Calculated properties

| Compound | Symmetry | Case | Theory | Remark | Result |
|---|---|---|---|---|---|
| GaAs | F-43m | in shear on (111) along [1-10], other stresses relaxed | HSE06 on r2SCAN geometries | on a coarse k-mesh that may miss the band edges | energy gap E_g at the strain of maximum r2SCAN stress 0.00 eV |
| barium metatitanate (BaTiO3) | P4mm, #99 | tetragonal perovskite structure, in tension along [111], other stresses relaxed | HSE06 on r2SCAN geometries | in r2SCAN the structure is unstable, or nearly so, even before it's strained; the structure may change to another form before the highest stress; on a coarse k-mesh that may miss the band edges | energy gap E_g at the strain of maximum r2SCAN stress 4.70 eV |
| strontium difluoride (SrF2) | Fm-3m, #225 | fluorite-type structure, in shear on (001) along [110], other stresses relaxed | r2SCAN | past the first instability in r2SCAN; on a coarse k-mesh that may miss the band edges | energy gap E_g at the strain of maximum r2SCAN stress 7.41 eV |
| InP | F-43m | ordered alloy with Bi on 1 of 8 P sites, neutral In8P7Bi cell of symmetry F-43m, in tension along [111], other stresses relaxed | HSE06 on r2SCAN geometries | on a coarse k-mesh that may miss the band edges | bandgap between the highest occupied and lowest unoccupied states at the maximum of the r2SCAN stress–strain curve (zero if the guest species contributes free carriers) 0.00 eV |
| boron monophosphide (BP) | F-43m, #216 | in shear on (111) along [11-2], other stresses relaxed | HSE06 on r2SCAN geometries | on a coarse k-mesh that may miss the band edges | energy gap E_g at the strain of maximum r2SCAN stress 0.00 eV |
| silicon(IV) oxide (SiO2) | P42/mnm, #136 | cleavage fracture on (100) planes, rutile-type structure, cut between atomic planes 0.47 Å apart, with O outermost on both sides | r2SCAN | on a k-mesh that may miss the band edges | calculated band-gap energy at an unrelaxed cleavage opening of 1.4 Å 4.49 eV; calculated band-gap energy at an unrelaxed cleavage opening of 1.9 Å 4.16 eV; calculated band-gap energy at an unrelaxed cleavage opening of 2.6 Å 4.08 eV; calculated band-gap energy at an unrelaxed cleavage opening of 3.6 Å 4.07 eV |
| Ga2O3 | C2/m | cleavage on the (101) plane, β-gallia-type structure, axes b < c < a, β = 104°, a corrugated cut whose sides interlock by 1.27 Å, with Ga outermost on both sides | r2SCAN | this cut was chosen for its relaxed work, and a flat one may break fewer bonds; on a k-mesh that may miss the band edges | calculated band-gap energy at an unrelaxed cleavage opening of 0.15 Å 2.77 eV; calculated band-gap energy at an unrelaxed cleavage opening of 0.3 Å 2.48 eV; calculated band-gap energy at an unrelaxed cleavage opening of 0.45 Å 2.16 eV; calculated band-gap energy at an unrelaxed cleavage opening of 0.6 Å 1.85 eV; calculated band-gap energy at an unrelaxed cleavage opening of 0.8 Å 1.47 eV; calculated band-gap energy at an unrelaxed cleavage opening of 1.05 Å 1.08 eV |
| CdS | P63mc | wurtzite structure, in tension along [2-1-10], other stresses relaxed | HSE06 on r2SCAN geometries | on a coarse k-mesh that may miss the band edges | energy gap E_g at the strain of maximum r2SCAN stress 1.88 eV |
| burnt lime (CaO) | Fm-3m, #225 | in tension along [110], other stresses relaxed | r2SCAN | on a k-mesh that may miss the band edges | calculated E_g at 12.5% strain in tension 3.76 eV; calculated E_g at 15% strain in tension 3.67 eV |
| magnesium aluminium oxide (MgAl2O4) | Fd-3m, #227 | spinel structure, in shear on (111) along [1-10], other stresses relaxed | r2SCAN | on a k-mesh that may miss the band edges | calculated band gap at 0% shear strain 6.23 eV; calculated band gap at 1.4% shear strain 6.21 eV; calculated band gap at 3.5% shear strain 6.18 eV; calculated band gap at 7% shear strain 6.12 eV; calculated band gap at 10.5% shear strain 6.06 eV; calculated band gap at 14% shear strain 5.99 eV |
| aluminium nitride (AlN) | P63mc, #186 | cleavage along a (10-10) plane doped with Sn at Al sites, wurtzite structure, 1.62 Sn per nm² or 1 per 4 primitive cells of the plane, neutral cell, cut between atomic planes 1.79 Å apart, with Al and N outermost on both sides | r2SCAN | on a k-mesh that may miss the band edges | calculated band-gap energy at an unrelaxed cleavage opening of 0.25 Å 0.64 eV; calculated band-gap energy at an unrelaxed cleavage opening of 0.45 Å 0.69 eV; calculated band-gap energy at an unrelaxed cleavage opening of 0.65 Å 0.73 eV; calculated band-gap energy at an unrelaxed cleavage opening of 0.9 Å 0.75 eV; calculated band-gap energy at an unrelaxed cleavage opening of 1.4 Å 0.72 eV; calculated band-gap energy at an unrelaxed cleavage opening of 2.2 Å 0.71 eV |